Calculated properties

We ran DFT-PBE on Ni2Pt (No. 11) (no spin) and found that its density of states within about 0.2 eV of the Fermi level is 2.542 states/eV per atom and its energy relative to the ferromagnetic start is 54.90 meV per Ni atom.

When N2VW (No. 123) is calculated with DFT-PBE, the density of states within about 0.2 eV of the Fermi level is 0.734 states/eV per atom, the mean Fermi velocity is 4.290 10⁵ m/s, the spin polarisation near the Fermi level is 17.90 % and the largest spin moment on one atom is 1.002 μB.

When Co5NiTi2W2 (No. 123) is calculated with DFT-PBEsol, the density of states within about 0.2 eV of the Fermi level is 1.044 states/eV per atom, the spin polarisation near the Fermi level is 3.65 % and the largest spin moment on one atom is 1.326 μB.

We ran DFT (r2SCAN) on FeNi (No. 141) and found that its density of states within about 0.2 eV of the Fermi level is 0.791 states/eV per atom, its mean Fermi velocity is 3.155 10⁵ m/s, its spin polarisation near the Fermi level is -68.00 % and its largest spin moment on one atom is 2.913 μB. Measurements on Fe0.5Ni0.5 (alloy, Fm-3m) find an ordered moment of 2.6 μB (for Fe, neutron diffraction and magnetometry).

We ran RPBE on MnFeCo2Ni4 (P-4m2) (on the lattice of MnFeNi4Pt2) and found that its density of states within about 0.2 eV of the Fermi level is 0.949 states/eV per atom, its spin polarisation near the Fermi level is -59.73 % and its largest spin moment on one atom is 3.516 μB.

We ran DFT-PBEsol on CsZn4As3 (P4/mmm) (on the lattice of RbZn4As3) and found that its density of states within about 0.2 eV of the Fermi level is 0.072 states/eV per atom.

When CoInO3 (No. 194) is calculated with PW91, the density of states within about 0.2 eV of the Fermi level is 0.621 states/eV per atom, the spin polarisation near the Fermi level is -80.67 % and the largest spin moment on one atom is 1.474 μB.

When Ge2SrZn2 (No. 139) (-2% uniaxial strain along [100]) is calculated with DFT-PBE, the density of states within about 0.2 eV of the Fermi level is 0.257 states/eV per atom.